DFT results

(001) Magnéli phase tetravanadium heptoxide surface, O termination above V; DFT (r2SCAN); tensile surface stress τ averaged over in-plane directions: -2.2 N/m
SrHfPt in P4/nmm, (001) surface, ending in Sr over Pt; DFT (r2SCAN); tensile surface stress τ averaged over in-plane directions: 1.2 N/m
(120) Ca$_{4}$Bi$_{6}$O$_{13}$ surface in Amm2, 3 O termination above Ca; DFT (r2SCAN); tensile surface stress τ averaged over in-plane directions: -0.3 N/m
YCuS2 in Pnma, (100) surface, ending in S over Y; DFT (r2SCAN); tensile surface stress τ averaged over in-plane directions: 0.3 N/m
Ti4SiN2 in Cmcm, (100) surface, ending in Ti4SiN2 over Ti4SiN2; DFT (r2SCAN); tensile surface stress τ averaged over in-plane directions: 1.5 N/m
(101) ScCoSi surface in Pnma, ScSi termination above Sc; DFT (r2SCAN); tensile surface stress τ averaged over in-plane directions: 0.9 N/m
(001) K$_{2}$Ni(H$_{2}$P$_{2}$O$_{7}$)$_{2}$·2H$_{2}$O surface in P$\bar{1}$, O termination above H, O and HO; r2SCAN+U; tensile surface stress τ averaged over in-plane directions: 0.4 N/m
(10$\bar{1}$1) MgIr$_{3}$Si$_{7}$ surface in R$\bar{3}$c, a half-occupied layer of IrSi termination above Si, Si, IrSi and Mg; DFT (r2SCAN); tensile surface stress τ averaged over in-plane directions: 1.2 N/m
(130) Ta$_{4}$SiC$_{2}$ surface in Cmcm, Si termination above Ta; DFT (r2SCAN); tensile surface stress τ averaged over in-plane directions: 3.8 N/m
(10$\bar{1}$0) V$_{3}$GaC$_{2}$ surface in P6$_{3}$/mmc, 0.5 Ga (out of VGa) termination above V (out of VC), C (out of VC), VGa$_{0.5}$ (out of VGa) and VC; DFT (r2SCAN); tensile surface stress τ averaged over in-plane directions: 2.0 N/m
(110) Sr$_{11}$In$_{3}$Al$_{4}$ surface in Fm$\bar{3}$m, 2 In termination above 2 Sr and 5 Sr; DFT (r2SCAN); tensile surface stress τ averaged over in-plane directions: 0.4 N/m
(111) inverse perovskite Dy$_{3}$InN surface, a half-occupied layer of N termination above Dy$_{3}$In; DFT (r2SCAN); tensile surface stress τ averaged over in-plane directions: 0.5 N/m
Ag2Cr2O7 in P-1, (010) surface, ending in half a plane of O over O; DFT (r2SCAN); tensile surface stress τ averaged over in-plane directions: 0.7 N/m
(10$\bar{1}$4) NdAuSb surface in P6$_{3}$/mmc, Au termination above Sb; DFT (r2SCAN); tensile surface stress τ averaged over in-plane directions: 1.0 N/m
(100) Mg$_{2}$ZrO$_{4}$ surface in C2/m, O termination above Mg; DFT (r2SCAN); tensile surface stress τ averaged over in-plane directions: 0.1 N/m
(001) Y$_{2}$Sc$_{4}$Ge$_{3}$O$_{2}$ surface in I4/mmm, Y termination above Ge; DFT (r2SCAN); tensile surface stress τ averaged over in-plane directions: 1.0 N/m
(211) Zr$_{2}$Ir surface in I4/mcm, Ir termination above Zr; DFT (r2SCAN); tensile surface stress τ averaged over in-plane directions: 1.7 N/m
Fe2Si in P-3m1, (10-10) surface, ending in FeSi over 2 Fe; DFT (r2SCAN); tensile surface stress τ averaged over in-plane directions: 1.8 N/m
(001) ZrRhP surface in Pnma, Rh termination above P; DFT (r2SCAN); tensile surface stress τ averaged over in-plane directions: 1.9 N/m
(100) Ba$_{19}$In$_{9}$N$_{9}$ surface in C2/m, a half-occupied layer of Ba termination above BaIn$_{3}$; r2SCAN+rVV10; tensile surface stress τ averaged over in-plane directions: 0.5 N/m
Nd(HCO2)3 in R3m, (11-20) surface, ending in O over H, C and O; DFT (r2SCAN) (remark: 4f levels left out); tensile surface stress τ averaged over in-plane directions: 0.3 N/m
(001) HfCuGe$_{2}$ surface in P4/nmm, a half-occupied layer of Ge termination above Hf; DFT (r2SCAN); tensile surface stress τ averaged over in-plane directions: 0.3 N/m
(001) calcium metaniobate surface in C2/m, a half-occupied layer of Ca termination above O; DFT (r2SCAN); tensile surface stress τ averaged over in-plane directions: -0.9 N/m
LuNi4Cd in F-43m, (100) surface, ending in half a plane of Lu over 2 Ni; DFT (r2SCAN); tensile surface stress τ averaged over in-plane directions: 1.6 N/m
(100) magnesium metaniobate surface in Pbcn, a half-occupied layer of Mg termination above O; DFT (r2SCAN); tensile surface stress τ averaged over in-plane directions: -3.2 N/m
(10$\bar{1}$1) Ti$_{2}$CN surface in R$\bar{3}$m, a half-occupied layer of N termination above Ti; DFT (r2SCAN); tensile surface stress τ averaged over in-plane directions: -0.2 N/m
(010) C49 zirconium disilicide surface, Si termination above Zr; DFT (r2SCAN); tensile surface stress τ averaged over in-plane directions: 0.2 N/m
(010) LaPtO$_{3}$ surface in Pbcm, LaO$_{2}$ termination above Pt; DFT (r2SCAN); tensile surface stress τ averaged over in-plane directions: 1.5 N/m
Rh2UGe2 in I4/mmm, (0 0 1) slab, terminated by a half layer of U, with Ge beneath; DFT (r2SCAN); tensile surface stress τ averaged over in-plane directions: 1.4 N/m
(001) Ba$_{2}$MgB$_{2}$S$_{6}$ surface in C2/m, Ba termination above 2 S; DFT (r2SCAN); tensile surface stress τ averaged over in-plane directions: 0.2 N/m
(101) Hf$_{2}$Al surface in I4/mcm, Hf termination above Al; DFT (r2SCAN); tensile surface stress τ averaged over in-plane directions: 2.1 N/m
(110) B2 LaHg surface, LaHg termination above LaHg; DFT (r2SCAN); tensile surface stress τ averaged over in-plane directions: 1.5 N/m